DFT results

MgO (Fm-3m), Mg vacancy (VMg), total magnetic moment 2 μB for q = 0 and 1 μB for q = -1
functional: HSE06 + one-dimensional multiphonon theory
remark: the carrier changes its orbital on the way; from an extrapolated curve; near or past the s-wave limit, so it only shows fast capture; such values missed their lab check badly, and real capture can be far faster
direct MPE hole capture cross section at 300 K (initial charge -1): 1.6e-13 cm²
direct MPE hole capture cross section at 150 K (initial charge -1): 3.3e-13 cm²
direct MPE hole capture cross section at 450 K (initial charge -1): 1.1e-13 cm²
hole trapping coefficient at 300 K via direct multiphonon emission, trap charge state -1 prior to capture: 1.3e-06 cm³/s
apparent activation energy Eσ for hole capture at charge -1, from the cross-section near 300 K: -0.03 eV

Al–ligand bond scission on Al-terminated NiAl(100) (Al(N(CH3)2)F2* → AlF2* + N(CH3)2*)
functional: harmonic transition-state theory on RPBE//rev-vdW-DF2
lg(k_fwd/s⁻¹) at 200 °C: 5.9
lg(k_fwd/s⁻¹) at 300 °C: 7.3
lg(k_fwd/s⁻¹) at 400 °C: 8.3
log10 kb (s⁻¹ per site, unit coverages) at 300 °C: 8.2
common logarithm of the reaction probability per molecule striking the surface from the gas at 300 °C: 0.0

a-In–Ga–Zn–O with cation ratio In:Ga:Zn = 10:1:1, O atom (neighbours In at 2.12 Å (which has 6 O), In at 2.15 Å (6 O), In at 2.15 Å (6 O), In at 2.49 Å (6 O)), pristine structure from quench run 6, 1 eV line broadening, absolute energy scale set by the measured peak of ZnO
functional: r²SCAN with a full core hole
remark: not checked against measurements; a learned potential made the glass
O K-edge XANES peak height (absolute cross section, peak 1 of 2): 0.87 Mb
σ_peak (O K-edge, 2nd of 2 peaks): 0.82 Mb

alpha-quartz SiO2 (P3221), Zr–F defect pair (Zr_{Si}–F_{i}), lowest formation energy configuration for each q
functional: hybrid DFT (HSE06)
remark: the supercell may bias an open shell's anisotropy; not checked against measurements
CTL (0/-1) referenced to the valence band edge, cell volume changed hydrostatically by -1.5%: 1.859 eV
defect level E(0/-1) − Ev, (001) biaxial strain of -2%: 2.072 eV
ε(0/-1) − E_VBM for the lowest-energy orientation under [100] uniaxial stress at -1% strain: 1.854 eV

bare Si0.5Ge0.5(100), with buckled dimers (p(2×2)), surface Ge atom (bonded to 2 Si and Ge, and to Cl of the adsorbate; 0.5 Å below the adsorbate-free surface's top heavy atom) beside reacted ClF3 (split into Cl (on Ge) and 3 × F (on Si)), coverage 0.82 per nm²
functional: PBEsol ΔSCF on r²SCAN+rVV10 geometries
remark: one random arrangement of the alloy; a 3p hole stands in for the 3d one; other products may be lower
Ge 3d5/2 binding energy (referenced to the vacuum level of the adsorbate-free surface, calibrated to one measured line): 34.45 eV
Ge 3d5/2 chemical shift referenced to the substrate's own Ge 3d5/2 line: 0.53 eV

(111)-oriented SrF2 surface, reaction Sr(OiPr)2* → Sr vacancy + Sr(OiPr)2(g) at a top Sr atom (originally bonded to 7 F), simulation cell with a 1.29 nm² cross-section parallel to the surface
functional: r²SCAN+rVV10
remark: not checked against measurements
E_des(etch product): 6.78 eV

F on O's site in amorphous In-Ga-Zn oxide (In:Ga:Zn = 5:1:6), at an O site originally bonded to In at 2.14 Å, In at 2.20 Å, In at 2.21 Å
functional: HSE06 (relaxed in HSE06)
remark: a learned potential made the glass; not checked against measurements; one site in one model
Fermi level, counted upwards from the conduction band minimum, at which the ion takes two electrons and parts into a neutral O vacancy and a distant ion (charge +1): 0.54 eV

diamond(001)-2×1 with H on all other surface sites, reaction H(g) + NH2* → NH* + H2(g) (abstraction by a radical) at a surface C atom, co-adsorbed H on an adjacent C, slab supercell with 1.01 nm² surface area per side
functional: r²SCAN+rVV10
d(H–H) at the TS (bond formed): 0.96 Å
R(N-H) in the transition-state geometry, bond broken: 1.24 Å
lower bound on ν‡ (imaginary mode, absolute value): 1338 cm⁻¹

P63mc phase of ZnO incorporating 2.6×10²¹ Bi atoms per cm³ in place of 6.25% of its Zn atoms, neutral dopants arranged periodically, fixed undoped r2SCAN cell, without spin-orbit interaction
functional: TASK on r²SCAN geometries
remark: not checked against measurements
EF − EC (undoped host with the same number of electrons in jellium): 1.741 eV

a-In–Ga–Zn–O with cation ratio In:Ga:Zn = 2:1:2, O atom (bonded to 2 In and 1 Ga; to 3 In and 1 Ga without the defect; 2.75 Å from the defect) at an O vacancy (charge +2; the missing O was bonded to 2 In, 1 Ga and 1 Zn; nearest metals Ga at 2.1 Å, Zn at 2.4 Å, In at 2.4 Å, In at 2.7 Å and Ga at 3.0 Å)
functional: DFT (r2SCAN)
remark: such values missed their lab check; a learned potential made the glass; includes a lasting rearrangement of the glass
¹⁷O quadrupole coupling C_Q (eQV_zz/h): 3.20 MHz
asymmetry ηQ of the quadrupole coupling tensor: 0.45

aqueous oxidation of the Si-Si bond of Si(OH)3-SiH2PH2 (a cluster model of phosphorus-doped silicon) by HO2⁻, reactants plus 3 explicit H2O, etchant conc. 1 M, multistep oxidative route
functional: ωB97M-V/SMD//B3LYP-D4
remark: this method missed its lab check
ΔEel(separated reactants → reactant complex): -85.0 kJ/mol
TS1 electronic energy relative to the free reactants (Si-O bond forms): -49.7 kJ/mol
E_elec rel. to isolated reactants (INT, adduct): -74.7 kJ/mol
ΔEel of the second saddle point vs. separated reactants, Si-O forms, Si-Si breaks, O-O breaks and H transfer: -39.5 kJ/mol
electronic energy change from the isolated reactants to the product complex: -633.8 kJ/mol

reaction AlCpCl2* → AlCpCl* + Cl* on Al-terminated D023-ZrAl3(110)
functional: RPBE//rev-vdW-DF2
remark: this method puts whole depositions too far uphill
ΔrE for separately adsorbed species: -0.13 eV

amorphous oxide of Ga and Zn in the atomic ratio 1:2, O atom (bonded to 2 Ga and 2 Zn; to 1 Ga and 2 Zn without the defect; 2.67 Å from the defect) at interstitial H (charge -1; as a hydroxyl; nearest metals Zn at 2.3 Å, Zn at 2.4 Å, Zn at 2.6 Å, Zn at 2.7 Å and Ga at 3.0 Å)
functional: HSE06 on r²SCAN geometries
remark: such values missed their lab check; a learned potential made the glass; metals trap two of the electrons, and in HSE06 such forms are almost never as stable as charge +1; includes a lasting rearrangement of the glass
¹⁷O quadrupole coupling C_Q (eQV_zz/h): 2.01 MHz

the reaction CH2NH* → CH2* + NH* on Al-terminated Ni2Al3(10-11)
functional: harmonic transition-state theory on RPBE//rev-vdW-DF2
lg(k_fwd/s⁻¹) at 200 °C: -0.9
lg(k_fwd/s⁻¹) at 300 °C: 1.7
lg(k_fwd/s⁻¹) at 400 °C: 3.5
log10 kb (s⁻¹ per site, unit coverages) at 300 °C: -6.3
common logarithm of the reaction probability per molecule striking the surface from the gas at 300 °C: 0.0

rutile TiO2, Mg–Mg defect pair (MgTi–MgTi), charge -1, spin 1/2, about C1 symmetry, nucleus: O with 3 Ti at 1.90 to 2.01 Å, 2.53 Å from the atom with the most spin
functional: DD-PBE0 on HSE06 geometries
remark: this charge is never the stable one
¹⁷O A_iso: -2.98 MHz
A_dip(¹⁷O) (A∥ = A_iso + 2A_dip): -2.60 MHz
integrated spin magnetization in the atom's Voronoi volume: 0.013 electrons

O vacancy near the interface of SiO2 on Si-strained Si0.75Ge0.25(001), 5.7 Å into the amorphous SiO2 from interface 1, total charge 0, reaction: Si-Si + HF → Si-F + H-Si
functional: r²SCAN+rVV10 + transition-state theory with a kT/h prefactor
remark: one path at one site in one model; not checked against measurements
log10 k_−1 (k_−1 in s⁻¹, reverse step, ZPE-corrected) at 125 °C: -32.8
log10 k_−1 (k_−1 in s⁻¹, reverse step, ZPE-corrected) at 400 °C: -13.9